Calculated properties

1. indium gallium oxide (amorphous, 3 In per 1 Ga), O atom (neighbours In at 2.11 Å (which has 6 O), In at 2.11 Å (6 O), In at 2.18 Å (6 O), In at 2.50 Å (5 O); 2.36 Å from the defect) at interstitial H (charge -1; as H on metal; nearest metals In at 1.8 Å, In at 2.3 Å, Ga at 2.4 Å, Ga at 2.6 Å and Ga at 2.9 Å): LAK ΔSCF on r2SCAN geometries (remark: not checked against measurements; a learned potential made the glass; it may ionize in a larger cell; usually not the lowest form at this charge; without the cell's charged background, about 0.2 eV higher per unit of positive charge) E_B(O 1s) − ⟨E_B(O 1s, defect-free film)⟩ -1.06 eV
2. amorphous SiO2 sandwiched between W(110) electrodes with 1.8 additional O atoms/nm², added O atom (bonded to 6 W at 1.96 to 2.68 Å; 3.6 Å into the electrode from the electrode's outer plane) at interstitial O (3.6 Å into the electrode from the electrode's outer plane) in a stack: r2SCAN ΔSCF (remark: atoms' shifts narrowly missed their lab check; one small model of the interface; the stack has a lower, rebuilt form; the shift's zero is unsure by a few tenths of an eV; includes this model's interface dipole) O 1s core-level shift relative to the mean binding energy 3 to 5.5 Å from the metal in defect-free amorphous SiO2 -0.57 eV
3. amorphous phase of In-Ga-Zn-O with 1:3:6 cation stoichiometry, O atom (neighbours Ga at 1.84 Å (which has 4 O), Zn at 1.87 Å (4 O), Ga at 1.95 Å (3 O); 3.39 Å from the defect) at an O vacancy holding one H (charge -1; as H on metal; the missing O was bonded to 1 Ga and 3 Zn; nearest metals Zn at 1.9 Å, Zn at 2.0 Å, Ga at 2.1 Å, Zn at 2.7 Å and Ga at 2.8 Å): LAK ΔSCF on r2SCAN geometries (remark: not checked against measurements; a learned potential made the glass; metals trap two of the electrons, and in HSE06 such forms are almost never as stable as charge +1; without the cell's charged background, about 0.2 eV higher per unit of positive charge) E_B(O 1s) − ⟨E_B(O 1s, defect-free film)⟩ -0.11 eV
4. amorphous phase of In-Ga-Zn-O with 5:1:6 cation stoichiometry, O atom (neighbours Zn at 1.85 Å (which has 3 O), Ga at 1.85 Å (4 O), Zn at 2.00 Å (4 O), Zn at 2.40 Å (4 O); 3.93 Å from the defect) at an O vacancy (charge +2; the missing O was bonded to 1 In and 3 Zn; nearest metals Zn at 2.2 Å, In at 2.3 Å, Zn at 2.3 Å, Zn at 2.9 Å and Zn at 3.7 Å): r2SCAN ΔSCF (remark: not checked against measurements; a learned potential made the glass; includes a lasting rearrangement of the glass; without the cell's charged background, about 0.2 eV higher per unit of positive charge) E_B(O 1s) − ⟨E_B(O 1s, defect-free film)⟩ 0.88 eV
5. bilayer of a-ZrO2 on top of a-Al2O3, O atom (bonded to 3 Al at 1.78 to 1.95 Å; 2.8 Å from the defect's centre; 2.8 Å into the amorphous Al2O3 from the interface) at an O vacancy (charge 0; 4.2 Å into the amorphous Al2O3 from the interface) in a stack: PBEsol ΔSCF on HSE06 geometries (remark: atoms' shifts narrowly missed their lab check; one small model of the interface) ΔE_B(O 1s) relative to the same atom in the defect-free system 0.03 eV, O 1s chemical shift due to initial-state effects, relative to the same atom in the defect-free system 0.18 eV, final-state component of the O 1s CLS vs. the same atom in the defect-free cell -0.15 eV
6. amorphous Al2O3 on amorphous InGaZnO4, O atom (bonded to 1 Zn at 1.93 Å, 2 Ga at 1.99 to 2.10 Å and 1 In at 2.14 Å; 2.4 Å from the defect's centre; 3.9 Å into the amorphous InGaZnO4 from the interface) at an O vacancy (charge 0; 3.9 Å into the amorphous InGaZnO4 from the interface) in a stack: PBEsol ΔSCF on HSE06 geometries (remark: atoms' shifts narrowly missed their lab check; one small model of the interface; includes a wider rearrangement of the stack) ΔE_B(O 1s) relative to the same atom in the defect-free system -0.16 eV, O 1s chemical shift due to initial-state effects, relative to the same atom in the defect-free system 0.24 eV, final-state component of the O 1s CLS vs. the same atom in the defect-free cell -0.40 eV
7. amorphous Al2O3 between TiN(001) electrodes, added O atom (bonded to 2 Al at 1.86 to 1.91 Å and 1 Ti at 1.97 Å; 1.9 Å into the amorphous Al2O3 from the electrode's outer plane) at interstitial O (1.9 Å into the amorphous Al2O3 from the electrode's outer plane) in a stack: LAK ΔSCF on r2SCAN geometries (remark: atoms' shifts narrowly missed their lab check; one small model of the interface; the stack has a lower, rebuilt form; includes a wider rearrangement of the stack; the shift's zero is unsure by a few tenths of an eV) O 1s core-level shift relative to the mean binding energy 3 to 5.5 Å from the metal in defect-free amorphous Al2O3 -2.23 eV
8. gallium zinc oxide (amorphous, 1 Ga per 2 Zn), O atom (neighbours Zn at 1.86 Å (which has 2 O), Zn at 1.90 Å (4 O), Zn at 2.05 Å (4 O), Zn at 2.10 Å (4 O); 2.67 Å from the defect) at an O vacancy (charge 0; the missing O was bonded to 1 Ga and 3 Zn; nearest metals Zn at 1.4 Å, Ga at 1.7 Å, Zn at 2.5 Å, Zn at 2.7 Å and Zn at 2.8 Å): LAK ΔSCF on r2SCAN geometries (remark: not checked against measurements; a learned potential made the glass) E_B(O 1s) − ⟨E_B(O 1s, defect-free film)⟩ -0.18 eV
9. clean hexagonal La2O3(0001), O atom (bonded to C, and to 2 La of the surface) of intact adsorbed acetic acid, adsorbed at an areal density of 0.83/nm²: r2SCAN ΔSCF on r2SCAN+rVV10 geometries (remark: not checked against measurements; at best metastable, as a reacted form is lower; a little less sure, as it converged slowly) ΔBE(O 1s) vs. O bonded to C in AcOH(g) -3.29 eV, final-state component ΔE_final of the O 1s shift from O bonded to C in AcOH gas -2.13 eV
10. amorphous phase of In-Ga-Zn-O with 1:2:1 cation stoichiometry, O atom (neighbours Zn at 1.88 Å (which has 4 O), Zn at 1.96 Å (3 O), Ga at 1.98 Å (6 O), Zn at 2.09 Å (4 O); 2.62 Å from the defect) at interstitial H (charge -1; as H on metal; nearest metals Zn at 1.6 Å, Zn at 1.8 Å, Zn at 2.9 Å, In at 3.3 Å and Ga at 3.5 Å): r2SCAN ΔSCF (remark: not checked against measurements; a learned potential made the glass; usually not the lowest form at this charge; includes a lasting rearrangement of the glass; without the cell's charged background, about 0.2 eV higher per unit of positive charge) E_B(O 1s) − ⟨E_B(O 1s, defect-free film)⟩ -0.21 eV
11. gallium zinc oxide (amorphous, 2 Ga per 1 Zn), O atom (neighbours Ga at 1.87 Å (which has 4 O), Ga at 1.88 Å (5 O), Zn at 1.96 Å (3 O)), quenched, defect-free, sample ID 4: HSE06 ΔSCF on r2SCAN geometries (remark: not checked against measurements; a learned potential made the glass) E_B(O 1s) − ⟨E_B(O 1s, defect-free film)⟩ 0.25 eV
12. amorphous phase of In-Ga-Zn-O with 2:1:1 cation stoichiometry, hydroxyl's O at interstitial H (charge -1; with two electrons trapped on metals): HSE06 ΔSCF on r2SCAN geometries (remark: a learned potential made the glass; without the cell's charged background, about 0.2 eV higher per unit of positive charge; most sites may ionize in a larger cell; some sites aren't minima in HSE06; most sites include a lasting rearrangement of the glass; most sites are probably less stable than at charge +1) mean shift in O 1s core-electron binding energy (ΔCEBE) across the 4 sites whose first coordination shell is 1 In, 1 Ga and 1 Zn, measured from the O average in the defect-free film 1.83 eV, relative O 1s binding energy (O mean in the defect-free film set to zero), mean across the 4 sites with 1 In + 2 Zn coordination 0.67 eV
13. HfO2/SiO2/Si(001), O atom (bonded to 1 Si at 1.62 Å and 1 Al at 1.70 Å with an angle of 136°; bonded to the added Al; at the Si/SiO2 interface at the channel's upper face) at a Si dangling bond (backed by two Si and one O) with Al in place of the Si (charge 0; 0.7 Å into the Si from the Si/SiO2 interface at the channel's upper face) in a stack: r2SCAN ΔSCF on HSE06 geometries (remark: atoms' shifts narrowly missed their lab check; one small model of the interface) O 1s binding energy shift with respect to the average peak position within the amorphous SiO2 on top of the channel without the defect -1.63 eV
14. bare, unpassivated (101) surface of the anatase polymorph of TiO2, O atom (bonded to C, and to Ti of the surface) of intact adsorbed acetone, adsorbed at an areal density of 0.86/nm²: PBEsol ΔSCF on r2SCAN+rVV10 geometries (remark: not checked against measurements) core-level O 1s binding-energy shift (relative to O bonded to C in gaseous acetone) 0.38 eV
15. amorphous phase of In-Ga-Zn-O with 1:1:4 cation stoichiometry, O atom (neighbours Zn at 1.96 Å (which has 4 O), Zn at 2.00 Å (4 O), In at 2.13 Å (5 O), In at 2.19 Å (5 O)), quenched, defect-free, sample ID 5: HSE06 ΔSCF on r2SCAN geometries (remark: not checked against measurements; a learned potential made the glass) E_B(O 1s) − ⟨E_B(O 1s, defect-free film)⟩ -0.27 eV
16. amorphous phase of In-Ga-Zn-O with 3:1:1 cation stoichiometry, O atom (neighbours Zn at 1.91 Å (which has 4 O), In at 2.08 Å (5 O), In at 2.15 Å (5 O); 2.53 Å from the defect) at interstitial H (charge -1; as H on metal; nearest metals In at 1.9 Å, In at 2.2 Å, Ga at 2.8 Å, Zn at 2.9 Å and In at 2.9 Å): LAK ΔSCF on r2SCAN geometries (remark: not checked against measurements; a learned potential made the glass; usually not the lowest form at this charge; without the cell's charged background, about 0.2 eV higher per unit of positive charge) E_B(O 1s) − ⟨E_B(O 1s, defect-free film)⟩ -0.65 eV
17. amorphous In-Zn oxide (In:Zn = 1:2), O atom (neighbours Zn at 1.94 Å (which has 4 O), Zn at 2.06 Å (4 O), Zn at 2.07 Å (4 O), In at 2.19 Å (5 O); 1.76 Å from the defect) at an O vacancy holding one H (charge +1; as H on metal; the missing O was bonded to 2 In and 2 Zn; nearest metals Zn at 1.9 Å, In at 2.0 Å, Zn at 2.3 Å, In at 2.4 Å and Zn at 3.3 Å): r2SCAN ΔSCF (remark: not checked against measurements; a learned potential made the glass; without the cell's charged background, about 0.2 eV higher per unit of positive charge) E_B(O 1s) − ⟨E_B(O 1s, defect-free film)⟩ 0.07 eV
18. Ga2O3 in the amorphous state, O atom (neighbours Ga at 1.75 Å (which has 4 O), Ga at 1.80 Å (4 O); 2.48 Å from the defect) at an O vacancy holding two H (charge 0; as two H on metals; the missing O was bonded to 3 Ga; nearest metals Ga at 1.9 Å, Ga at 2.2 Å, Ga at 2.6 Å, Ga at 2.7 Å and Ga at 2.9 Å): LAK ΔSCF on r2SCAN geometries (remark: not checked against measurements; a learned potential made the glass) E_B(O 1s) − ⟨E_B(O 1s, defect-free film)⟩ -0.92 eV
19. bilayer of a-HfO2 on top of a-In3GaZn2O8, O atom (bonded to 1 H at 0.96 Å and 2 Hf at 2.15 to 2.25 Å; bonded to the added H; 1.0 Å into the amorphous HfO2 from the interface) at an O vacancy with added NH (charge +6; 0.7 Å into the amorphous In3GaZn2O8 from the interface) in a stack: HSE06 ΔSCF (remark: atoms' shifts narrowly missed their lab check; one small model of the interface; includes a wider rearrangement of the stack; atoms move off their sites; the passivant doesn't stay bonded at the defect; a lower structure may be missing) O 1s core-level shift with respect to the mean binding energy in the interior of a-HfO2 without the defect 2.33 eV
20. Al2O3/4H-SiC(0001), O atom (bonded to 3 Al at 1.90 to 1.93 Å; 2.5 Å from the defect's centre; 2.1 Å into the amorphous Al2O3 from the interface at the C face (000-1) of 4H-SiC) at an O vacancy (charge 0; 2.1 Å into the amorphous Al2O3 from the interface at the C face (000-1) of 4H-SiC) in a stack: r2SCAN ΔSCF on HSE06 geometries (remark: atoms' shifts narrowly missed their lab check; one small model of the interface) ΔE_B(O 1s) relative to the same atom in the defect-free system -0.13 eV
21. bare (110) face of In0.5Ga0.5As, O atom (in O2; bonded to O, and to As of the surface) of reacted O3 (split into O2 (on As and Ga) and O (on As and Ga)), adsorbed at an areal density of 0.69/nm²: HSE06 ΔSCF on r2SCAN+rVV10 geometries (remark: not checked against measurements; the alloy is an ordered stand-in; other products may be lower; less sure, as electrons probably drifted into a level that the hole pulls down) ΔBE(O 1s) vs. O bonded to O in O3(g) -5.16 eV
22. HfO2/SiO2 on strained Si0.75Ge0.25(001) lattice-matched in plane to Si, O atom (bonded to 2 Si at 1.67 Å with an angle of 158°; 1.3 Å from the defect's centre; 0.4 Å into the Si0.75Ge0.25 from the Si0.75Ge0.25/SiO2 interface at the channel's upper face) at a Si vacancy (charge -1; spin moment 1 μB; 1.7 Å into the Si0.75Ge0.25 from the Si0.75Ge0.25/SiO2 interface at the channel's upper face) in a stack: r2SCAN ΔSCF on HSE06 geometries (remark: atoms' shifts narrowly missed their lab check; one small model of the interface; the alloy is an ordered stand-in; the mean of any spin-split line; atoms move off their sites) ΔE_B(O 1s) relative to the same atom in the defect-free system -0.44 eV
23. indium gallium oxide (amorphous, 1 In per 1 Ga), hydroxyl's O at interstitial H (charge +1): r2SCAN ΔSCF (remark: a learned potential made the glass; without the cell's charged background, about 0.2 eV higher per unit of positive charge; some sites include a lasting rearrangement of the glass) relative O 1s binding energy (O mean in the defect-free film set to zero), mean across the 9 sites with 1 In + 1 Ga coordination 1.25 eV
24. amorphous HfO2 sandwiched between TaN(001) electrodes with 4.8 additional O atoms/nm², O atom (bonded to 1 Ta at 1.99 Å and 2 Hf at 2.11 to 2.34 Å; 2.6 Å from the defect's centre; 1.9 Å into the amorphous HfO2 from the electrode's outer plane) at O on N's site (0.9 Å outside the electrode's outer plane) in a stack: r2SCAN ΔSCF (remark: atoms' shifts narrowly missed their lab check; one small model of the interface; the stack has a lower, rebuilt form; the shift's zero is unsure by a few tenths of an eV) O 1s core-level shift relative to the mean binding energy 3 to 5.5 Å from the metal in defect-free amorphous HfO2 -0.90 eV
25. Al0.25Ga0.75N(0001)–Al2O3 interface structure, O atom (bonded to 1 Ga at 1.85 Å and 2 Al at 1.85 to 1.89 Å; 2.9 Å from the defect's centre; 0.9 Å into the amorphous Al2O3 from the interface at the Ga face (0001) of Al0.25Ga0.75N) at an N vacancy with added F (charge +2; 1.4 Å into the Al0.25Ga0.75N from the interface at the Ga face (0001) of Al0.25Ga0.75N) in a stack: PBEsol ΔSCF on HSE06 geometries (remark: atoms' shifts narrowly missed their lab check; one small model of the interface; the glass has partly ordered) O 1s core-level shift with respect to the mean binding energy in the interior of a-Al2O3 without the defect 1.20 eV, O 1s initial-state shift with respect to the average binding energy in the interior of the amorphous Al2O3 without the defect 1.70 eV, screening contribution to the O 1s binding-energy shift with respect to the average inside the a-Al2O3 without the defect -0.50 eV
26. monoclinic HfO2(-111) fluorinated to 18.3 F atoms/nm², O atom (bonded to C) of intact adsorbed CoCp(CO)2, adsorbed at an areal density of 0.76/nm²: PBEsol ΔSCF on r2SCAN+rVV10 geometries (remark: not checked against measurements; the surface is metastable, as it has a lower form; a bond of the surface opens) core-level O 1s binding-energy shift (relative to O bonded to C in gaseous CoCp(CO)2) 0.32 eV
27. amorphous phase of In-Ga-Zn-O with 3:2:1 cation stoichiometry, O atom (neighbours Ga at 1.92 Å (which has 5 O), In at 2.06 Å (5 O), In at 2.12 Å (5 O); 2.67 Å from the defect) at interstitial H (charge -1; as H on metal; nearest metals Zn at 1.7 Å, In at 1.8 Å, In at 2.6 Å, In at 3.3 Å and Ga at 3.7 Å): LAK ΔSCF on r2SCAN geometries (remark: not checked against measurements; a learned potential made the glass; usually not the lowest form at this charge; without the cell's charged background, about 0.2 eV higher per unit of positive charge) E_B(O 1s) − ⟨E_B(O 1s, defect-free film)⟩ -0.55 eV
28. β-Si3N4 (0001) with surface densities of 6.0 nm⁻² for NH2 and 6.0 nm⁻² for NH, O atom (in a molecule with no bond to the surface; bonded to H and C; accepting an H bond from N, donating an H bond to N) of intact adsorbed tBuCOOH, adsorbed at an areal density of 0.67/nm²: r2SCAN ΔSCF on r2SCAN+rVV10 geometries (remark: not checked against measurements) core-level O 1s binding-energy shift (relative to O bonded to H and C in gaseous tBuCOOH) -3.20 eV, initial-state part of the O 1s shift (relative to O bonded to H and C in gaseous tBuCOOH) -1.62 eV, final-state (screening) part of the O 1s shift (relative to O bonded to H and C in gaseous tBuCOOH) -1.58 eV
29. bare (110) face of RuAl, O atom (bonded to C; O-C 1.18 Å; one of 2 alike) of intact adsorbed dicobalt hexacarbonyl tert-butylacetylene, adsorbed at an areal density of 1.00/nm²: PBEsol ΔSCF on r2SCAN+rVV10 geometries (remark: not checked against measurements; partly dissociated, with a bond stretched by over 18%; at best metastable, as a reacted form is lower) ΔE_B(O 1s) + Φ(adsorbate-free surface), relative to gaseous Co2(CO)6(HC≡CtBu), O bonded to C -3.84 eV
30. gallium zinc oxide (amorphous, 5 Ga per 1 Zn), O atom (of a hydroxyl; neighbours Ga at 1.89 Å (which has 4 O), Zn at 2.02 Å (4 O), Zn at 2.20 Å (5 O); H at 1.007 Å; 1.01 Å from the defect) at interstitial H (charge +1; as a hydroxyl; nearest metals Ga at 2.4 Å, Zn at 2.5 Å, Zn at 2.5 Å, Ga at 2.6 Å and Ga at 2.8 Å): HSE06 ΔSCF on r2SCAN geometries (remark: a learned potential made the glass; without the cell's charged background, about 0.2 eV higher per unit of positive charge) E_B(O 1s) − ⟨E_B(O 1s, defect-free film)⟩ 1.21 eV
31. sapphire (aluminum(III) oxide), (Zr_Al–Zr_Al) defect complex, charge -2, atom: O with 2 Al at 1.72 to 1.81 Å and 2 Zr at 2.11 to 2.13 Å, 2.1 Å from the defect: r2SCAN ΔSCF (remark: such values missed their lab check) O 1s core-level shift relative to the perfect crystal -2.08 eV, initial-state term of ΔE_B(O 1s) (defective minus perfect crystal) -1.85 eV, final-state term of the O 1s CLS (referenced to the defect-free bulk) -0.23 eV
32. bare θ-TaN(0001), ending in Ta, O atom (in C3H7O; bonded to C, and to 3 Ta of the surface) of reacted iPrOH (split into C3H7O (on Ta) and H (on Ta)), adsorbed at an areal density of 1.12/nm²: r2SCAN ΔSCF on r2SCAN+rVV10 geometries (remark: not checked against measurements; the surface is metastable, as it has a lower form; other products may be lower) core-level O 1s binding-energy shift (relative to O bonded to H and C in gaseous iPrOH, after adding the adsorbate-free surface's work function) -0.90 eV, initial-state part of the O 1s shift (relative to O bonded to H and C in gaseous iPrOH, after adding the adsorbate-free surface's work function) 3.14 eV, final-state (screening) part of the O 1s shift (relative to O bonded to H and C in gaseous iPrOH, after adding the adsorbate-free surface's work function) -4.04 eV